Simulation summary

| formula | symmetry | system | method | refractive index at 420 nm, if that lies below the direct gap | birefringence at 420 nm, if that lies below the direct gap |
|---|---|---|---|---|---|
| Mg<sub>2</sub>GeO<sub>4</sub> | Cmc2<sub>1</sub> | gap: HSE06, wavelength: 420, thickness: 500 | r2SCAN with independent particles and HSE06's gap, at 420 nm | 1.818 | 0.023 |
| Ba<sub>3</sub>Ta<sub>2</sub>O<sub>8</sub> | R-3m | gap: HSE06, wavelength: 420, thickness: 500 | r2SCAN with independent particles and HSE06's gap, at 420 nm | 1.938 | 0.021 |